Formula & Space group & Method & V/N [A^3/atom] \\
\hline
Ga2MnTi & #65 & GGA-PBEsol & 14 \\
Cu4ScY3 & #229 & r²SCAN & 20 \\